Calculations on sodium trichloride (NaCl3) (#62) with r2SCAN+rVV10 yield an energy above the convex hull of competing phases of 41 meV/atom. Calculations on LiCu3S8 (C2/m) with r²SCAN yield an energy above the convex hull of competing phases of 23 meV/atom and a cohesive energy per atom of 3.39 eV/atom. With r²SCAN, we obtain for Rh2Pd2Be3Al (#123) an energy above the convex hull of competing phases of 6 meV/atom and a density of states at the Fermi energy of 0.16 per eV per atom. Calculations on Sc2BeZn (Fm-3m) with r²SCAN yield an energy above the convex hull of competing phases of 63 meV/atom and a density of states at the Fermi energy of 0.71 per eV per atom. With r²SCAN, we obtain for niobium monosulfide (NbS) (#109) an energy above the convex hull of competing phases of 69 meV/atom and a density of states at the Fermi energy of 0.52 per eV per atom. With r²SCAN, we obtain for TiFe6Si (#123) an energy above the convex hull of competing phases of 93 meV/atom and a density of states at the Fermi energy of 0.57 per eV per atom. Calculations on AlB2P3O12 (P1) with r²SCAN yield an energy above the convex hull of competing phases of 37 meV/atom. Calculations on LiYZnN2 (#156) with r²SCAN yield an energy above the convex hull of competing phases of 15 meV/atom. Calculations on ordered Mg0.5Cd0.5S2C2N2 (#4) with r²SCAN yield an energy above the convex hull of competing phases of 281 meV/atom. With r²SCAN, we obtain for scandium tantalate (ScTaO4) (#119) an energy above the convex hull of competing phases of 31 meV/atom. With r2SCAN+rVV10, we obtain for Li8BaAu (#38) an energy above the convex hull of competing phases of 28 meV/atom and a density of states at the Fermi energy of 0.48 per eV per atom. Calculations on RaSrMg2S4 (#8) with r2SCAN+rVV10 yield an energy above the convex hull of competing phases of 59 meV/atom. Calculations on CsI3 (Pnma) with r2SCAN+rVV10 yield an energy above the convex hull of competing phases of -13 meV/atom. With r²SCAN, we obtain for MoNiB2 (#38) an energy above the convex hull of competing phases of 98 meV/atom and a density of states at the Fermi energy of 0.44 per eV per atom. Calculations on sodium metaborate (NaBO2) (#176) with r²SCAN yield an energy above the convex hull of competing phases of 66 meV/atom. With r2SCAN+rVV10, we obtain for Rb2HfSe3 (#15) an energy above the convex hull of competing phases of -56 meV/atom. Calculations on MgNiP2 (P21/c) with r²SCAN yield an energy above the convex hull of competing phases of 171 meV/atom. With r2SCAN+rVV10, we obtain for Li2PtH4 (#139) an energy above the convex hull of competing phases of -4 meV/atom. Calculations on AcNiSn (#109) with r²SCAN yield an energy above the convex hull of competing phases of 20 meV/atom and a density of states at the Fermi energy of 0.78 per eV per atom. Calculations on TlScSe2 (P-3m1) with r2SCAN+rVV10 yield an energy above the convex hull of competing phases of 26 meV/atom. Calculations on BaAu2H2 (#187) with r²SCAN yield an energy above the convex hull of competing phases of 42 meV/atom and a density of states at the Fermi energy of 0.14 per eV per atom. Calculations on CrSI (#131) with r2SCAN+rVV10 yield an energy above the convex hull of competing phases of 45 meV/atom. Calculations on GeWO4 (#9) with r2SCAN+D4 yield an energy above the convex hull of competing phases of 62 meV/atom. Calculations on K2PdH2 (#43) with r²SCAN yield an energy above the convex hull of competing phases of 41 meV/atom. Calculations on Y2Se3Br (Immm) with rev-vdW-DF2 yield an energy above the convex hull of competing phases of 43 meV/atom. Calculations on SrPbAlNbO6 (F-43m) with r²SCAN yield an energy above the convex hull of competing phases of 21 meV/atom. Calculations on SmHfN2Cl (#156) with r²SCAN yield an energy above the convex hull of competing phases of 97 meV/atom. Calculations on Na4SnSb3 (Amm2) with r2SCAN+rVV10 yield an energy above the convex hull of competing phases of 44 meV/atom and a density of states at the Fermi energy of 0.18 per eV per atom. With r²SCAN, we obtain for YbBe2Si2 (C2/m) an energy above the convex hull of competing phases of 23 meV/atom and a density of states at the Fermi energy of 0.13 per eV per atom. With r²SCAN, we obtain for Na3LuSb2F12 (#143) an energy above the convex hull of competing phases of 57 meV/atom and a cohesive energy per atom of 4.34 eV/atom. Calculations on Li3AuH (#221) with r²SCAN yield an energy above the convex hull of competing phases of 56 meV/atom and a density of states at the Fermi energy of 0.25 per eV per atom. With r²SCAN, we obtain for TiRuRhIn (R-3m) an energy above the convex hull of competing phases of 15 meV/atom and a density of states at the Fermi energy of 0.13 per eV per atom.